Crystal & Symmetry & Case & Theory & Remark & net magnetization [μB per atom] \\
\hline
Ru2NbSr3O9 & Cmmm, No. 65 & (001)-plane biaxial strain: +2% & revPBE & - & 0.16 \\
ReV2NbS8 & P3m1, No. 156 & - & PBE+D3(BJ) & doubtful & 0.16 \\
MoS2 (molybdenum disulfide) & Pa-3, No. 205 & P = 1.5 GPa & r²SCAN & - & 0.66 \\
CrFePtNi & P4mm & - & LAK & - & 1.63 \\
GaFe3B & Pm-3m, No. 221 & alternating spin-up and spin-down (111) planes & GGA-PBE & - & 0.00 \\
Mn2SSe & C2/m, No. 12 & - & mBJ & - & 0.00 \\
AgTi2 & P6_3/mmc, No. 194 & - & PW91 & - & 0.60 \\
Co3Rh3Ru2 & P3m1, No. 156 & (0001)-plane biaxial strain: +3% & GGA-PBEsol & - & 0.80 \\
VSSe & P-6m2, No. 187 & ferromagnetic configuration & HSEsol & - & 0.33 \\
ZnCoNiO4 & Imma & - & HSE & - & 0.14 \\
Co5PtFeMn & Pmmm, No. 47 & [010] axis strained uniaxially by +1% & GGA-PBEsol & - & 1.75 \\
AgNi & R-3m, No. 166 & - & LDA & doubtful & 0.07 \\
NiPt2Fe & P4/mmm, No. 123 & P = 1.5 GPa & GGA-PBE & - & 1.19 \\
MnPO3 & C2/m, No. 12 & - & HSE & - & 0.00 \\
WReSSe3 & P3m1 & - & r²SCAN & - & 0.15 \\
Ni3Sc & Pm-3m, No. 221 & cell parameters taken from ScPt3 & LDA & - & 0.06 \\
WFe7 & Im-3m, No. 229 & - & WC & - & 1.71 \\
CrCaCl5 & C2/c, No. 15 & - & GGA-PBEsol & - & 0.43 \\
NiFeSi4 & P4/mmm, No. 123 & - & GGA-PBE & - & 0.00 \\
Co2Mg & P6_3/mmc, No. 194 & ferromagnetic configuration & rSCAN & - & 1.03 \\
NiCo5 & P2/m, No. 10 & (001)-plane biaxial strain: -0.75% & WC & - & 1.45 \\
GaAlCo2Ag2O6 & Pmm2, No. 25 & ferromagnetic configuration & GGA-PBEsol & - & 0.51 \\
Bi2AuNiMn2 & R3m, No. 160 & - & GGA-PBE & - & 1.50 \\
Ni9FeMn2 & Cmmm, No. 65 & (001)-plane biaxial strain: +2% & vdW-DF-cx & - & 1.21 \\
CrS2 (chromium disulfide) & Fd-3m, No. 227 & - & GGA-PBEsol & - & 0.67 \\
Ni3Cu2SnO8 & P63mc & - & r²SCAN & - & 0.14 \\
tetragonal rutile vanadium dioxide & - & [001] axis strained uniaxially by +1.2% & GGA-PBEsol & - & 0.33 \\
Ni2FeMn & Pmmm, No. 47 & (001)-plane biaxial strain: -1% & AM05 & - & 0.00 \\
Cr6Ti2NaO13 & R-3, No. 148 & - & r²SCAN & - & 0.86 \\
FeIr6Au & P4/mmm & - & SCAN & - & 0.46 \\
TaVO4 & P-421m & spins ferromagnetic & GGA-PBEsol & - & 0.33 \\
AlFeBi2O6 & R3, No. 146 & [1-100] axis strained uniaxially by -1.2% & HSE & not the ground state & 0.50 \\